When a (100)-oriented surface of As2 Cu1 Yb1 [P4/nmm] (5.8-Å-thick slab) is calculated with r2SCAN meta-GGA, the E_vac − E_F is 4.48 eV.
When Ge substituting for As in Ba2As [Pnma] (1 in 8) is calculated with HSE06 hybrid DFT, the N(E) within ~0.4 eV of E_F is 0.602 states/eV per atom.
We ran HSE06 hybrid DFT on Ge substituting for Si in Nb2MnSi2 [P4/mbm] (1 in 12) (remark: not the ground state; doubtful: it includes the strain energy of another functional's geometry) and found that its substitution energy is 0.59 eV.
When a (101̄0)-oriented surface of Au1 V6 [R3̄] (9.7-Å-thick slab) is calculated with HSE06 hybrid DFT (remark: doubtful: it includes the strain energy of another functional's geometry), the surface formation energy is 2.54 J m-2.